{"formula": "LuCdSn2", "sg": "P4/nmm, no. 129", "xc": "r2SCAN meta-GGA", "atomic volume [Å^3/atom]": 23.9}
{"formula": "Ca2Ti2SnO8", "sg": "C2/m, no. 12", "xc": "SevenNet-0 (machine-learned potential)", "atomic volume [Å^3/atom]": 13.2}
{"formula": "ordered Hg0.5Zn0.5Te", "sg": "Pm, no. 6", "xc": "DFT (PBEsol)", "atomic volume [Å^3/atom]": 31.1}
{"formula": "Sr2BiTaO6", "sg": "Fm-3m, no. 225", "xc": "MACE-MPA-0 (machine-learned potential)", "atomic volume [Å^3/atom]": 16.0}